Calculated properties

CAsOF₇ (Cm, monoclinic); r²SCAN+rVV10; cell volume per atom 12.8 Å³ per atom
HfZr₂O (Pnna, orthorhombic); r²SCAN; cell volume per atom 17.8 Å³ per atom
TiTaReOs (R3̄m, rhombohedral); r²SCAN; cell volume per atom 15.4 Å³ per atom
LuSc₅Ag₆Sb₈ (R3m, rhombohedral), no spin; r²SCAN+rVV10; cell volume per atom 24.0 Å³ per atom
BeCO3 (R-3c); r²SCAN; cell volume per atom 7.1 Å³ per atom
RbBa₂Bi₂O₇ (I4/mmm, tetragonal); r²SCAN; cell volume per atom 17.1 Å³ per atom
CdAs₂ (I4₁22, tetragonal); r²SCAN+rVV10; cell volume per atom 24.9 Å³ per atom
Sc₂NbMo₂C₄H (R3m, rhombohedral); GGA-PBEsol; cell volume per atom 10.7 Å³ per atom
In3As2P (Imm2); r²SCAN+rVV10; cell volume per atom 27.2 Å³ per atom
Nb₃Sb₂Te₅ (I4̄3m, cubic); r²SCAN+rVV10; cell volume per atom 23.9 Å³ per atom
ScSbO₃ (Pnma, orthorhombic); r²SCAN; cell volume per atom 12.8 Å³ per atom
La₄RuCI₂ (P3̄m1, trigonal); r²SCAN; cell volume per atom 29.6 Å³ per atom